Computed values

Q: What does rev-vdW-DF2//r²SCAN+rVV10 give for the reaction Mo(cht)(CO)3 → Mo(cht)(CO)2* + CO* (Mo(cht)(CO)3 = tricarbonyl(cycloheptatriene)molybdenum) at a full inhibitor layer of aniline (bound by aniline → C6H6N* + ½ H2; 2.7 per nm²) on bare W(110) (1.48 nm² cell) (remark: not checked against measurements)?
A: The E(adsorbed products) − E(separated reactants) is -1.33 eV.

Q: What does transition-state theory on r²SCAN+rVV10 give for bis(ethylcyclopentadienyl)ruthenium adsorbed on a full inhibitor layer of octylphosphonic acid (bound by OctPO3H2 → PC8H18O3* + ½ H2; 5.0 per nm²) on clean TiN(100) surface (supercell area 1.78 nm², p_gas = 10 Pa) (remark: not checked against measurements; its electronic state is in doubt; with estimated vibrations)?
A: The common logarithm of the fraction of sites occupied by the intact molecule at equilibrium at 250 °C, disregarding reactions is -9.2.

Task: estimate the transition-state theory on rev-vdW-DF2//r²SCAN+rVV10 result for the reaction RuO4 → RuO3* + O* at a full inhibitor layer of butyl(dimethylamino)dimethylsilane (bound by SiMe2(nBu)(NMe2) → SiC8H20N* + ½ H2; 1.3 per nm²) on bare copper(111) (supercell area 1.48 nm², p_gas = 10 Pa) (remark: not checked against measurements; the product can fall back, so it assumes a further step that takes 1 s; with estimated vibrations).
Answer: log10 of the net turnover frequency in s⁻¹ at 150 °C, neglecting competing reactions -13.1, log10 of the net turnover frequency in s⁻¹ at 250 °C, neglecting competing reactions -10.4 and log10 of the net turnover frequency in s⁻¹ at 350 °C, neglecting competing reactions -8.6

Task: estimate the transition-state theory on optB88-vdW//r²SCAN+rVV10 result for HfCl4 adsorbed on a full inhibitor layer of 3-hexyne (bound by hexyne → C6H9* + ½ H2; 3.2 per nm²) on bare cubic TaN(100), distorted (1.54 nm² periodic slab model) (remark: not checked against measurements; its electronic state is in doubt; the ideal slab's distortion is peculiar to this cell; with estimated vibrations).
Answer: Ea(molecular desorption, 250 °C) in the Arrhenius rate law 0.49 eV, common logarithm of k_des in s⁻¹ for the molecularly adsorbed species leaving intact at 150 °C 10.6, common logarithm of k_des in s⁻¹ for the molecularly adsorbed species leaving intact at 250 °C 11.8 and common logarithm of k_des in s⁻¹ for the molecularly adsorbed species leaving intact at 350 °C 12.5

Q: What does transition-state theory on optB88-vdW//r²SCAN+rVV10 give for tricarbonyl(trimethylenemethane)ruthenium adsorbed on a full inhibitor layer of 1,2-ethanedithiol (bound by ethanedithiol + NH2* → C2H5S2* + NH3; 3.4 per nm²) on amorphous Si3N4 with 4.3 NH2 and 4.3 NH per nm² (1.16 nm² cell) (remark: not checked against measurements; one patch of a glass that a learned potential made; the reference layer relaxed to a lower form; the slab has a lower form; with estimated vibrations)?
A: The common logarithm of k_des in s⁻¹ for the molecularly adsorbed species leaving intact at 150 °C is 10.8, the common logarithm of k_des in s⁻¹ for the molecularly adsorbed species leaving intact at 250 °C is 12.1 and the common logarithm of k_des in s⁻¹ for the molecularly adsorbed species leaving intact at 350 °C is 13.0.

Task: estimate the HSE06-D3(BJ)//r²SCAN+rVV10 result for the reaction Ge-H* + Ru(dmbd)(CO)3 → Ge-Ru(CO)3(dmbd·H)* (Ru(dmbd)(CO)3 = tricarbonyl(2,3-dimethylbutadiene)ruthenium) on Si₀.₅Ge₀.₅(100)-(2×1) slab with one H adsorbed on each atom of the surface dimers (1.22 nm² periodic slab model) (remark: not checked against measurements; one random arrangement of the alloy).
Answer: E(adsorbed products) − E(separated reactants) -0.72 eV

Task: estimate the optB88-vdW//r²SCAN+rVV10 result for (tert-butyl)phosphine adsorbed on Ge(100)-(2×1):H with one H per dimer atom (1.28 nm² periodic slab model) (remark: not checked against measurements).
Answer: E_ads of the molecule (negative = bound) -0.44 eV

Task: estimate the transition-state theory on HSE06-D3(BJ)//r²SCAN+rVV10 result for the reaction Ru(EtCp)(dmpd) → RuC14H20* (in which its Ru-C bond parts; Ru(EtCp)(dmpd) = (2,4-dimethylpentadienyl)(ethylcyclopentadienyl)ruthenium) on amorphous MoO₃ with an OH density of 4.1 nm⁻², as a model of native Mo oxide (supercell area 1.46 nm², p_gas = 10 Pa) (remark: r2SCAN+rVV10 missed its lab check on sticking probabilities; a spin crossing wasn't calculated; an approximate top, which may be no true saddle; an electron probably moves on adsorption; its electronic state is in doubt; one patch of a glass that a learned potential made; the adsorbed molecule is an ion; the path was followed in a higher electronic state; with estimated vibrations).
Answer: Arrhenius activation energy of the reaction from the adsorbed state at 250 °C 1.23 eV, log k (base 10, k in s⁻¹) for the surface reaction from the adsorbed state at 250 °C 0.5 and log10 of the forward turnover frequency in s⁻¹ at 250 °C, neglecting the reverse reaction 0.5

Q: What does optB88-vdW//r²SCAN+rVV10 give for H2O adsorbed on a full inhibitor layer of 1,3-dimethylimidazol-2-ylidene (bound by IMe → C5H7N2* + ½ H2; 3.8 per nm²) on bare ruthenium(0001) (1.57 nm² periodic slab model) (remark: r2SCAN+rVV10 missed its lab check on layers' densities and losses)?
A: The E_ads of the molecule (negative = bound) is -0.49 eV.

Q: What does optB88-vdW//r²SCAN+rVV10 give for the reaction O-H* + MoO2Cl2 → O-MoO2Cl* + HCl at a full inhibitor layer of aniline (bound by aniline + NH2* → C6H6N* + NH3; 3.8 per nm²), less one molecule per cell, on amino-functionalized HfO₂(001) (monoclinic phase, μ-NH₂ coverage 3.8/nm², μ-OH coverage 3.8/nm²) (1.06 nm² periodic slab model) (remark: not checked against measurements; from a constrained structure, not a true saddle; the slab has a lower form; the true top may be higher)?
A: The transition-state energy relative to the separated reactants is -0.21 eV, the ΔE‡ (from the adsorbed state) is 1.18 eV and the change in transition-state energy on inhibition, inhibited minus uninhibited, most favourable site on each surface is 0.49 eV.

Q: What does r²SCAN+rVV10 give for dicarbonyl(cyclopentadienyl)cobalt adsorbed on a full inhibitor layer of acetic acid (bound by AcOH + OH* → C2H3O2* + H2O; 0.7 per nm²) on methyl-terminated amorphous SiO₂ with residual OH (2.8 Si-CH₃ and 1.4 OH per nm²), a model of SiOCH (1.45 nm² periodic slab model) (remark: one patch of a glass that a learned potential made; the slab may have a lower form)?
A: The shortest H–O distance between the molecule and the surface (H in the molecule, O in the surface) is 2.43 angstrom, the Co height of the precursor above the pristine layer's top heavy atom is -1.5 angstrom and the net charge of the adsorbed molecule by Bader charge analysis is 0.02 e.

Task: estimate the transition-state theory on r²SCAN+rVV10 result for HfCl4 adsorbed on a full inhibitor layer of 3-hexyne (bound by hexyne → C6H10*; 0.6 per nm²) on disordered RuO₂/Ru(0001) with 3.8 OH nm⁻², a stand-in for ruthenium's native oxide (1.57 nm² periodic slab model) (remark: not checked against measurements; one patch of a glass that a learned potential made; with estimated vibrations).
Answer: Ea(molecular desorption, 250 °C) in the Arrhenius rate law 2.72 eV, log₁₀ of the Arrhenius prefactor for desorption of the intact molecule, in s⁻¹, at 250 °C 18.7, common logarithm of k_des in s⁻¹ for the molecularly adsorbed species leaving intact at 150 °C -13.7, common logarithm of k_des in s⁻¹ for the molecularly adsorbed species leaving intact at 250 °C -7.5 and common logarithm of k_des in s⁻¹ for the molecularly adsorbed species leaving intact at 350 °C -3.3

Q: What does HSE06-D3(BJ)//r²SCAN+rVV10 give for the reaction Si-H* + MoOCl4 → Si-Cl* + MoHOCl3 on Si(100)-(2×1), with one NH2 and one H on each dimer, and every NH2 on the same side of the row (1.18 nm² cell) (remark: r2SCAN+rVV10 missed its lab check on barriers; an electron probably moves on adsorption; its electronic state is in doubt)?
A: The ΔE‡ (from the adsorbed state) is 1.00 eV.

Task: estimate the r²SCAN+rVV10 result for the reaction Ru(EtCp)2 → C14H17Ru* + H* (by C-H scission; Ru(EtCp)2 = bis(ethylcyclopentadienyl)ruthenium) at a full inhibitor layer of (dimethylamino)trimethylsilane (bound by SiMe3(NMe2) → SiC5H14N* + ½ H2; 2.0 per nm²) on bare Rh(111) (0.99 nm² cell) (remark: r2SCAN+rVV10's magnetism here may be an artefact).
Answer: net Bader charge of the reacting Rh atom at the TS 0.05 e, net Bader charge of the reacting C atom at the TS -0.13 e and net Bader charge of the reacting H atom at the TS 0.01 e

Q: What does transition-state theory on optB88-vdW//r²SCAN+rVV10 give for the reaction C8H17S* + H2 → OctSH + H* at a full inhibitor layer of 1-octanethiol (bound by OctSH + OH* → C8H17S* + H2O; 4.5 per nm²) on amorphous Al2O3 with 7.2 OH per nm² (1.11 nm² cell, gas at 10 Pa) (remark: r2SCAN+rVV10 missed its lab check on layers' densities and losses; one patch of a glass that a learned potential made; the loss may only thin the layer; the slab has a lower form)?
A: The log10 of the net turnover frequency in s⁻¹ at 150 °C, neglecting competing reactions is -15.1, the log10 of the net turnover frequency in s⁻¹ at 250 °C, neglecting competing reactions is -11.6, the log10 of the net turnover frequency in s⁻¹ at 350 °C, neglecting competing reactions is -9.3 and the log10 of the net turnover frequency in s⁻¹ at 450 °C, neglecting competing reactions is -7.6.

Q: What does transition-state theory on HSE06-D3(BJ)//r²SCAN+rVV10 give for the reaction Ru(chd)(CO)2* + H2 → Ru(chd)(CO)2(H2) (which leaves the surface) on amorphous Ta₂O₅ with 4.7 OH per nm² on which Ru(chd)(CO)₃ has adsorbed as Ru(chd)(CO)₂* with release of CO (supercell area 1.27 nm², p_gas = 10 Pa) (remark: not checked against measurements; one patch of a glass that a learned potential made; the precursor's own reaction is doubtful; the saddle may be that of another motion; the slab has a lower form)?
A: The Arrhenius activation energy of the reaction from the adsorbed state at 250 °C is 0.58 eV, the log k (base 10, k in s⁻¹) for the surface reaction from the adsorbed state at 250 °C is 6.6, the log10(k_rev/s⁻¹) at 250 °C is 7.1 and the log10 of the reaction probability at 250 °C is -5.9.

Task: estimate the RPBE//r²SCAN+rVV10 result for (cyclopentadienyl)tris(dimethylamido)hafnium adsorbed on bare Pt(111) (1.07 nm² cell) (remark: not checked against measurements; its electronic state is in doubt).
Answer: E_ads of the molecule (negative = bound) 0.90 eV

Q: What does optB88-vdW//r²SCAN+rVV10 give for the reaction Hf(NMe2)4 → C8H23HfN4* + H* (by C-H scission; Hf(NMe2)4 = tetrakis(dimethylamido)hafnium) at a full inhibitor layer of aniline (bound by aniline → aniline*; 1.3 per nm²) on bare Ir(111) (1.59 nm² cell) (remark: not checked against measurements; an unconfirmed saddle)?
A: The transition-state energy relative to the separated reactants is -0.52 eV, the ΔE‡ (from the adsorbed state) is 0.84 eV and the change in transition-state energy on inhibition, inhibited minus uninhibited, most favourable site on each surface is 1.97 eV.

Q: What does transition-state theory on optB88-vdW//r²SCAN+rVV10 give for the reaction O-[C3H9Si]* + MoO2Cl2 → O-MoO2Cl* + [C3H9Si]Cl at a full inhibitor layer of (dimethylamino)trimethylsilane (bound by SiMe3(NMe2) + H* → SiC3H9* + C2H7N; 3.0 per nm²) on hydroxylated monoclinic ZrO2(-111), with 4.5 bridging OH per nm² (1.33 nm² cell, gas at 10 Pa) (remark: not checked against measurements; from a constrained structure, not a true saddle; the top may be a constrained point on the way into the layer; with estimated vibrations)?
A: The log10 of the net turnover frequency in s⁻¹ at 250 °C, neglecting competing reactions is -9.1, the log10 of the net turnover frequency in s⁻¹ at 400 °C, neglecting competing reactions is -7.5 and the log10 of the net turnover frequency in s⁻¹ at 550 °C, neglecting competing reactions is -6.5.

Q: What does transition-state theory on r²SCAN+rVV10 give for bis(cyclopentadienyl)cobalt adsorbed on bare molybdenum(110) (supercell area 1.12 nm², p_gas = 10 Pa) (remark: crowded by its periodic images; the adsorbed molecule has a nearly broken bond)?
A: The common logarithm of the fraction of sites occupied by the intact molecule at equilibrium at 250 °C, disregarding reactions is 0.0.

Q: What does transition-state theory on optB88-vdW//r²SCAN+rVV10 give for the reaction MoO2Cl2 → MoO2Cl* + Cl* at a full inhibitor layer of aniline (bound by aniline → C6H6N* + H*; 3.6 per nm²) on pristine Si–Co–Si trilayer-terminated CoSi₂(111) (supercell area 1.10 nm², p_gas = 10 Pa) (remark: not checked against measurements; from a constrained structure, not a true saddle; the inhibitors move aside, over an unknown barrier; the top may be a constrained point on the way into the layer; with estimated vibrations)?
A: The log10 of the net turnover frequency in s⁻¹ at 250 °C, neglecting competing reactions is -2.5, the log10 of the net turnover frequency in s⁻¹ at 400 °C, neglecting competing reactions is -3.9 and the log10 of the net turnover frequency in s⁻¹ at 550 °C, neglecting competing reactions is -5.8.

Task: estimate the transition-state theory on r²SCAN+rVV10 result for the reaction [C4H9O3P]H* + MoO2Cl2 → [C4H9O3P]MoO2Cl* + HCl at a full inhibitor layer of butylphosphonic acid (bound by BuPO3H2 + OH* → PC4H10O3* + H2O; 1.4 per nm²), less one molecule per cell, on a-WO₃ with 4.1 OH/nm² (W native oxide model) (supercell area 1.46 nm², p_gas = 10 Pa) (remark: not checked against measurements; a chelated product may be lower; a lower path may exist; from a constrained structure, not a true saddle; one patch of a glass that a learned potential made; the products lie above the transition state; the separated products may be too high; with estimated vibrations).
Answer: log10 of the net turnover frequency in s⁻¹ at 250 °C, neglecting competing reactions -0.4, log10 of the net turnover frequency in s⁻¹ at 400 °C, neglecting competing reactions 0.3 and log10 of the net turnover frequency in s⁻¹ at 550 °C, neglecting competing reactions 0.6